Simulation summary

## bare Ru(0001), reaction Hf(NEtMe)4 → C12H31HfN4* + H* (by C-H scission; Hf(NEtMe)4 = tetrakis(ethylmethylamido)hafnium) at a full inhibitor layer of acetic acid (bound by AcOH → C2H3O2* + ½ H2; 7.6 per nm²), less one molecule per cell,, 1.57 nm² cell, gas at 10 Pa
transition-state theory on optB88-vdW//r2SCAN+rVV10 results
remark: not checked against measurements; with estimated vibrations
Arrhenius activation energy of the reaction from the adsorbed state (250 °C): 1.11 eV
log10 of the rate constant of the reaction from the adsorbed state in s⁻¹ (250 °C): -1.0
log10 of the reverse rate constant in s⁻¹ (250 °C): 12.0
log10 of the reaction probability per collision (250 °C): -13.5

## GaAs, Sn incorporated on the Ga sublattice (SnGa), net charge +1 per defect, number density 1 x 10^20/cm^3, scattering by free charge carriers excluded
PBEsol (partly with r2SCAN force constants) + T-matrix and Boltzmann transport results
remark: the same calculation in r2SCAN missed its lab check on dopants that give free carriers; the defect's scattering is probably a little low
lattice thermal conductivity at 200 K: 44.6 W/(m K)
lattice thermal conductivity at 400 K: 22.0 W/(m K)
lattice thermal conductivity at 600 K: 14.2 W/(m K)

## amorphous In-Zn-O with In:Zn = 2:1, metal atom (of those within 4 Å) whose 1s level changes most at interstitial H (charge +1)
LAK on r2SCAN geometries results
remark: such values missed their lab check, which had only other elements; a learned potential made the glass; some sites include a lasting rearrangement of the glass
size of the quadrupole coupling C_Q of ¹¹⁵In (mean over 4 sites where that is In): 286 MHz
size of the quadrupole coupling C_Q of ¹¹⁵In (lowest of 4 sites where that is In): 211 MHz
size of the quadrupole coupling C_Q of ¹¹⁵In (highest of 4 sites where that is In): 333 MHz
scatter (1σ) of the size of the quadrupole coupling C_Q of ¹¹⁵In (over 4 sites where that is In): 54 MHz

## β-Ga2O3, Cu incorporated on the Ga sublattice (CuGa), charge 0, spin 1, on the Ga site with 6 O at a mean 2.00 Å, about Cs symmetry, nucleus: O with 3 Ga at 1.87 to 2.08 Å and 1 Cu at 1.98 Å, 1.98 Å from the atom with the most spin
PBEsol on HSE06 geometries results
remark: the sign means little, as η is near 1
quadrupole coupling eQVzz/h of ¹⁷O: 2.16 MHz

## gas-phase reaction SiMeCl3 + H2O → SiMeCl2(OH) + HCl
transition-state theory on CCSD(T)//PBE0-D3(BJ) results
remark: not checked against measurements; the barrier from the reactants' complex may be much higher
log10 of the rate per molecule in s⁻¹ under 100 Pa of the co-reactant (200 °C): -7.0
log10 of the rate per molecule in s⁻¹ under 100 Pa of the co-reactant (300 °C): -5.4
log10 of the rate per molecule in s⁻¹ under 100 Pa of the co-reactant (400 °C): -4.2

## dissociation of SiHN(C(CH3)(NCH3))(CH3)* into Me-amd* and SiH* on Ni/Si-terminated NiSi(111), Me-amd: N,N'-dimethylacetamidinate
RPBE//rev-vdW-DF2 results
remark: not checked against measurements; the surface itself rearranges
reaction energy (each species adsorbed separately): -1.07 eV

## one Ni atom on free-standing graphene with a single C vacancy, at 6% biaxial tension
RPBE on r2SCAN+rVV10 geometries results
remark: not checked against measurements; the saddle is unconfirmed; assumes that the spin changes freely; leaving the opening costs more
barrier to pass through the sheet from where it lands: 0.76 eV

## free pair of neutral boron and tantalum atoms, lowest state found, E(AB) − E(A) − E(B)
scalar-relativistic CCSD(T) results
remark: not checked against measurements; lacks spin-orbit coupling, which matters here
interaction energy (0.7 Å apart): 186.8 eV
interaction energy (0.8 Å apart): 110.4 eV
interaction energy (0.9 Å apart): 65.71 eV
interaction energy (1 Å apart): 39.51 eV
interaction energy (1.1 Å apart): 23.88 eV
interaction energy (1.2 Å apart): 14.06 eV

## the gas-phase reaction CH3CH2SH + Si(OCH3)(OSiH3)3 → CH3OH + Si(OSiH3)3(SCH2CH3), second reactant: a molecular model of a methoxy group; surface modeled: silica
transition-state theory with Eckart tunneling on PBE0-D3(BJ)//ωB97X-D3(BJ) results
remark: not checked against measurements
log10 of the rate constant in cm³ molecule⁻¹ s⁻¹ (100 °C, high-pressure limit): -32.6
log10 of the rate constant in cm³ molecule⁻¹ s⁻¹ (200 °C, high-pressure limit): -29.3
log10 of the rate constant in cm³ molecule⁻¹ s⁻¹ (300 °C, high-pressure limit): -27.1
log10 of the rate constant in cm³ molecule⁻¹ s⁻¹ (400 °C, high-pressure limit): -25.5

## dried a-SiO2 with strained, exposed Si atoms and 1.4 free OH groups per nm², C atom (bonded to 3 H and N; C-N 1.45 Å; one of 3 alike) of intact adsorbed Hf(NEtMe)4, at a coverage of 0.69/nm²
PBEsol ΔSCF on r2SCAN+rVV10 geometries results
remark: its lab check passed, but had no case like this; one small patch, and a learned potential made the glass; the surface is metastable, as it has a lower form; at best metastable, as a reacted form is lower
core-level C 1s binding energy (from the vacuum level of the adsorbate-free surface, calibrated to one measured line): 291.06 eV

## a-InGaZnO (In:Ga:Zn = 1:3:2), Zn atom (bonded to 4 O; 3.66 Å from the defect) at an O vacancy (charge 0; the missing O was bonded to 2 In, 1 Ga and 1 Zn; nearest metals In at 1.8 Å, In at 1.9 Å, Ga at 2.2 Å, Zn at 2.5 Å and Ga at 3.6 Å)
r2SCAN results
remark: not checked against measurements; a learned potential made the glass; with the core hole its sign may differ
initial-state Zn 1s binding-energy shift (relative to its element's mean in the defect-free film): -0.10 eV
initial-state Zn 1s binding-energy shift (relative to the same atom without the defect): -0.05 eV

## (110)-oriented Mo with a (2×1) superstructure of O in threefold hollows (one O per two surface Mo atoms), reaction BuSH → SBu* + H* (by S-H scission, with the H going to the surface's O; BuSH = butanethiol), surface cell area 1.12 nm²
r2SCAN+rVV10 results
remark: not checked against measurements
reaction energy (from the separated reactants to the adsorbed products): -1.83 eV

## ScF3(100) at its fivefold site, reaction Sc* + F* + SiBr4(g) → ScBr* + SiFBr3(g) at a top Sc atom (originally bonded to 5 F), 1.62 nm² cell
HSE06-D3(BJ)//r2SCAN+rVV10 results
remark: not checked against measurements
reaction energy of the ligand's uptake: -0.48 eV

## HfZrO4 (Pc), Si on Hf's site, polar orthorhombic phase, Hf and Zr in alternate (001) planes, charge 0, atom: O with 2 Zr at 2.04 to 2.17 Å and 1 Hf at 2.07 Å, 2.4 Å from the defect
HSE06 ΔSCF on r2SCAN geometries results
remark: such values missed their lab check
core-level O 1s binding-energy shift (relative to the same site in the perfect crystal): -0.83 eV
core-level O 1s binding-energy shift (relative to the mean over O's sites in the perfect crystal): -0.59 eV

## gas-phase dissociative ionization e⁻ + Ru(CO)3(tBu-dad) → Ru(CO)2(tBu-dad) + CO⁺ + 2 e⁻, tBu-dad: 1,4-di-tert-butyl-1,4-diazabutadiene
B2GP-PLYP-D3(BJ)//ωB97X-D3(BJ) results
remark: not checked against measurements; spin-contaminated; a ground state's spin is unsure
thermochemical threshold energy at 0 K: 15.58 eV

## H-passivated Si(100)-2×1 with each dimer atom bonded to one H, reaction aniline → NHPh* + H* (by N-H scission, opening one of the surface's Si-Si bonds), surface cell area 1.18 nm²
optB88-vdW//r2SCAN+rVV10 results
remark: not checked against measurements
reaction energy (from the separated reactants to the adsorbed products): -0.76 eV

## α-Bi2Te3, F incorporated on the Te sublattice (FTe), site 3a, first coordination shell 6 × Bi, average site–Bi distance 3.27 Å
r2SCAN+rVV10 with HSE06 band edges results
remark: this method missed its lab check
highest stable charge: 1 e
lowest stable charge: -1 e

## a-SiOCN containing 11 at.% H (Si40O40N18C10H14 cell), one triplet O2 molecule, lowest-energy site in one cell, centered 2.77 Å from the nearest atom of the pristine glass, shortest contact O–H 2.52 Å
r2SCAN on r2SCAN+rVV10 geometries results
remark: not checked against measurements; the glass is a bond-switching model; the search can miss sites where the gas takes an electron or reacts
solution energy (from the free gas, negative if bound): -0.11 eV

## gas-phase reaction GaCl2(OAc) → GaCl2 + OAc
a collision-limit estimate on r2SCAN-D4//PBE0-D3(BJ) results
remark: not checked against measurements
log10 of an upper bound on the high-pressure rate constant in s⁻¹ (200 °C): -25.7
log10 of an upper bound on the high-pressure rate constant in s⁻¹ (300 °C): -17.9
log10 of an upper bound on the high-pressure rate constant in s⁻¹ (400 °C): -12.3

## a-InGaZnO (In:Ga:Zn = 1:1:4), In atom (bonded to 6 O at 2.12 to 2.51 Å), quenched sample no. 2, free of defects
HSE06 on r2SCAN geometries results
remark: such values missed their lab check, which had only other elements; a learned potential made the glass
quadrupole coupling C_Q of ¹¹⁵In: 269 MHz

## Al(N(CH3)3) adsorbed on Al-terminated Al3Ta(110)
optB88-vdW//rev-vdW-DF2 results
remark: the same calculation in rev-vdW-DF2 missed its lab check
formation energy (against Al(s), CH4(g), NH3(g) and H2(g)): 2.17 eV

## N_O in amorphous In-Ga-Zn-O (In:Ga:Zn = 2:2:1)
HSE06 (relaxed in HSE06) results
remark: a learned potential made the glass; not checked against measurements, and a related check on crystals missed
standard deviation over sites of the transition level (+1/-1): 0.19 eV
standard deviation over sites of the transition level (+1/0): 0.36 eV
standard deviation over sites of the transition level (0/-1): 0.33 eV
standard deviation over sites of the transition level above valence band (+1/-1): 0.22 eV
standard deviation over sites of the transition level above valence band (+1/0): 0.37 eV
standard deviation over sites of the transition level above valence band (0/-1): 0.37 eV

## gaseous Hf(OMe)4(thf), thf: tetrahydrofuran
PBE0-D3(BJ) results
dipole moment: 2.44 D
HOMO energy: -7.14 eV
computed HOMO-LUMO gap: 6.86 eV
zero-point energy: 746.5 kJ/mol
standard entropy at 298 K: 661 J/(mol K)
harmonic wavenumber of the strongest infrared band: 1217 cm-1

## otherwise bare In0.25Ga0.75N(10-10), reaction H* + H* → H2(g) (recombinative desorption) at two bonded surface atoms (Ga-H and N-H), 1.39 nm² supercell
r2SCAN+rVV10 results
remark: one random arrangement of the alloy
zero-point correction to the activation barrier: -0.15 eV
zero-point correction to the reaction energy (to the separated products): -0.23 eV